{"formula": "Si(110) with adsorbed H covering the rest of the surface", "case": "band of the Si-H stretch of SiH bonded to three Si (one mode per cell) at the reacting site after the step Si2H5* → SiH* + SiH4(g) (at two bonded surface atoms (Si-Si2H5 and Si-H)), in-plane cell area of 1.3 nm²", "xc": "rev-vdW-DF2", "remark": "the product may have lower forms", "average bond length for the stretching mode [Å]": 1.500}
{"formula": "hydroxylated α-cristobalite SiO2(101) (single silanols, 4.9 OH/nm²)", "case": "band of the antisymmetric Si-H stretch of SiH2 bonded to I and O (one mode per cell) at the reacting site after the step O-H* + SiH2I2 → O-SiH2I* + HI, in-plane cell area of 1.6 nm²", "xc": "r2SCAN+rVV10", "remark": "the product may have lower forms", "average bond length for the stretching mode [Å]": 1.472, "Cartesian interatomic force constant along the bond [eV/Å²]": 17.8}
{"formula": "β-Si3N4(0001) functionalized with NH2 at 6.0/nm² and NH at 6.0/nm²", "case": "band of the symmetric N-H stretch of NH2 bonded to Si (one mode per cell) at the reacting site after the step N-H* + MoF6 → N-MoF5* + HF, in-plane cell area of 1.5 nm²", "xc": "rev-vdW-DF2", "remark": "the product may have lower forms", "average bond length for the stretching mode [Å]": 1.022}